Simulation summary

MgCdGe2P3As [#1], ε_[010] = +4.5%, uniaxial | HSE | calculated band gap: 1.72 eV
cubic perovskite CsYbCl3 [#221] | r²SCAN (remark: doubtful) | static dielectric constant: 9.8
CdZn3S3Te [#8] | PET-OMAD-S (machine-learned potential) | bulk modulus: 60 GPa
Hg2GaAl [C2/m] | r²SCAN | density: 9.997 g/cm³ | mean distance to the nearest neighbour: 2.833 Å | lattice constant a: 8.451 Å | lattice constant b: 3.446 Å | lattice constant c: 5.846 Å | β of the conventional cell: 103.7 °
HfZrPtS6 [#156], +2.25% equibiaxial strain in (0001) | PET-OMAD-S+D3(BJ) (machine-learned potential) | energy relative to the unstrained cell: 9.970 meV/atom | mean in-plane stress, positive in tension: 3.676 GPa
YRu2Ga2C [#123] | GGA-PBEsol | resistivity times mean free path, ρλ (in the basal plane): 12.87 10⁻¹⁶ Ω m² | resistivity times mean free path, ρλ (along c): 12.30 10⁻¹⁶ Ω m² | Poisson's ratio (Hill average): 0.268 | longitudinal speed of sound in a polycrystal: 6.135 km/s | transverse speed of sound in a polycrystal: 3.452 km/s | elastic Debye temperature: 464.0 K
Ta2WSnS8 [#156] | rVV10 | formation energy: -0.80 eV/atom
Ta2C [#162] | WC | density of states within about 0.2 eV of the Fermi level: 0.356 states/eV per atom
Ba2Ag [#164] | DFT-LDA | volume: 45.8 Å³/atom
SrHOI [#186], at 1.5 gigapascals | GGA-PBEsol | volume: 21.0 Å³/atom
YAgZn2 [#225] | r2SCAN+SOC | volume: 18.3 Å³/atom
Cu2ZnSiS2Te2 [#5], +0.75% equibiaxial strain in (001) | vdW-DF-cx | calculated smallest direct gap: 0.772 eV